compound; symmetry; system; functional; remark; magnetic moment per atom [μB/atom]
SrCuO2; Cmcm; -; mBEEF; -; 0.24
tetragonal VMn2Ge; P4/mmm; +1.2% biaxial strain in the (100) plane; PBEsol; -; 0.24
FePdS2; P-6m2; on the lattice of VPdS2; r²SCAN+rVV10; -; 0.62
Sr2CoO3H; Immm; -; r²SCAN+SOC; doubtful; 0.26
trigonal TiNb3O8; P-3m1; -; r²SCAN+D3(BJ); -; 0.25
MnFe6; C2/m; +1% uniaxial strain along [010]; HSE06; "not the ground state; doubtful: it relaxed to a cell whose proportions differ from the given one's by over 8%"; 3.16
tetragonal RuFe3Ga4; P4/mmm; -; vdW-DF2; -; 0.31
monoclinic Fe2Mn; C2/m; +3% uniaxial strain along [010]; HSE06; -; 0.00
cubic GdAu2Mg; Fm-3m; on the lattice of GdAu2Li; TASK; -; 1.85
rhombohedral Nb6Fe7; R-3m; on the lattice of Nb6V7; r2SCAN; -; 1.24
hexagonal EuFe5; P6/mmm; -; PBEsol+SOC; -; 2.57
trigonal Fe2Pt; P-3m1; at 10 GPa; HSE06; -; 2.31
monoclinic Mn2Ru5RhGa4; Cm; +2% biaxial strain in the (010) plane; HSE06; not the ground state; 0.50
CrCo2Te4; C2/m; -; HSE06; -; 0.62
CoPd2; Immm; spins up-up-down-down; BEEF-vdW; -; 0.00
SnTiH6; Fm-3m; -; optB86b-vdW; -; 0.22